Simulation summary

* PdV (Pnma): MEAM (force field) lowest optical phonon at the zone centre (negative if imaginary) 78.94 cm⁻¹
* Sn₇Ge₂Si₅ (Imm2): LDA density of states within about 0.4 eV of the Fermi level 0.124 states/eV per atom
* ZrVCN (R3̄m), (112̄0) surface plane, 4.6 Å film: PBEsol+DMFT largest lasting moment of a d shell in the paramagnet 0.142 μB, largest instantaneous moment of a d shell 1.740 μB, mass enhancement of the quasiparticles 1.124
* CuRbFCl₂ (I4/mcm), (100) surface plane, 3.6 Å film: HSE12s (remark: doubtful: it includes the strain energy of another functional's geometry) surface energy 0.16 J/m2
* Mo₂WGe₄Si₂ (Fmm2): r2SCAN+SOC calculated band gap 0.00 eV
* ZnCu₂La₃ (P4/mmm), (110) surface plane, 7.7 Å film: HISS (remark: doubtful: it includes the strain energy of another functional's geometry) surface energy 0.86 J/m2
* AlCoVTi (F4̄3m): r2SCAN+rVV10 (remark: doubtful) electron effective mass 2.23 m_e
* ordered In₂Al₂.₅Ga₀.₅As₄Bi (C2): r2SCAN density 5.229 g/cm³, mean distance to the nearest neighbour 2.542 Å, lattice constant a 5.975 Å, lattice constant b 29.92 Å, lattice constant c 5.974 Å, β of the conventional cell 90.00 °
* Hf₂CSe (R3m): r2SCAN volume 15.8 Å³/atom
* AlRhY₄ (F4̄3m), Au substituting for Rh, 1 in 4: PBEsol substitution energy 0.22 eV
* Ga3Al5As8 (Pm), neutral As-on-Ga antisite (site 2 of 3), 64-atom cell, from the pure elements: MACE-MPA-0 (machine-learned potential) formation energy 1.53 eV
* 6H-FeBaO₃ (P6₃/mmc), La substituting for Ba (site 2 of 2), 1 in 6: r2SCAN+rVV10 (remark: doubtful: it includes the strain energy of another functional's geometry) substitution energy -2.04 eV
* Ag₃Rb₂CsSb₂ (R3̄m): HSE06 volume 35.9 Å³/atom
* Ga₅YLa₄ (P4/mmm), (110) surface plane, 5.2 Å film: r2SCAN surface energy 0.89 J/m2
* ordered TaW₀.₅Mo₀.₅P₂ (P6̄m2), Zr substituting for Ta, 1 in 8: r2SCAN lattice constant a 3.282 Å, lattice constant c 13.06 Å, mean distance from the doped site to its 6 nearest neighbours 2.582 Å, change in volume per atom 0.991 %
* Ti4ZnGeC2 (P-6m2): r2SCAN lattice constant a 3.067 Å, lattice constant c 13.26 Å
* Cr₃KCs₂Te₆ (C2/m): rMS-RPBEl magnetic moment 0.75 μB/atom
* SnSi₂Ge₃ (Cmc2₁), (010) surface plane, 10.5 Å film, hydrogen-capped: HSE12s (remark: doubtful: this k-mesh is coarse for a metal) ionization potential 4.08 eV
* Au₃Pt (Pmmm), (110) surface plane, 9.3 Å film: r2SCAN+SOC density of states within about 0.2 eV of the Fermi level 0.412 states/eV per atom
* InPd₂Y₂ (P4/mbm), Li substituting for Pd, 1 in 12: r2SCAN density of states within about 0.4 eV of the Fermi level 0.559 states/eV per atom
* SnCu₂Au₂ (P4/mbm), neutral Au monovacancy, 30-atom cell: r2SCAN+SOC density of states within about 0.4 eV of the Fermi level 0.276 states/eV per atom
* V₂TiSi₆ (C222): MS-PBEl density of states within about 0.4 eV of the Fermi level 0.354 states/eV per atom
* PtKO₆I (P312): PBEsol lowest optical phonon at the zone centre (negative if imaginary) 102.4 cm⁻¹
* TaHfC₂ (P4/nmm): r2SCAN volume 11.7 Å³/atom
* Sn₂NbS₆ (R3̄), neutral Sn antisite on the Nb site, 36-atom cell, from the pure elements: HSE06+D3(BJ) (remark: doubtful: it includes the strain energy of another functional's geometry) formation energy 1.29 eV
* Y4Ru6SiGe9 (P1), middle pair: r2SCAN calculated gap between filled and empty levels 0.028 eV
* La4Sb3O4 (C2), neutral La vacancy (site 2 of 3), 33-atom cell, from the pure elements: HSE06 (remark: doubtful: it includes the strain energy of another functional's geometry) formation energy 6.69 eV
* Hf2TiSnS8 (C2/m): MACE-MPA-0+D3(BJ) (machine-learned potential) lowest optical phonon at the zone centre (negative if imaginary) 40.10 cm⁻¹
* Ni₆Fe₅Mn (P4/mmm): PBEsol formation energy -0.03 eV/atom
* AlIn₅ (Cmmm): r2SCAN lattice constant a 5.097 Å, lattice constant b 13.30 Å, lattice constant c 4.388 Å
* In₃P₂As (P6₃mc), (101̄0) surface plane, 3.6 Å film: HSE06 calculated smallest direct gap 2.328 eV
* MoNbTi₆C₄ (R3m), Hf substituting for Ti (site 1 of 2), 1 in 12: HSE06 density of states within about 0.4 eV of the Fermi level 0.491 states/eV per atom